DFT results

We ran r²SCAN on the (11-20) hexagonal YGaO3 surface (P6_3cm) and found that its surface energy per unit area is 0.89 J/m^2.